Crystal & System & Theory & Remark & Passivation reaction energy (negative if exothermic) exchanging atoms with black P and Ge (Fermi level at mid-gap of Ge) [eV] \\
\hline
undercoordinated Ge site (one dangling bond, three bonds to Ge) occupied by P instead of Ge near the interface between a film of HfO2 and its Ge(001) substrate & d = 0.6 Å into Ge, interface 2: lower Ge(001)/HfO2 & hybrid DFT (HSE06) & one site in one model; includes a wider rearrangement of the stack; not checked against measurements & -0.64 \\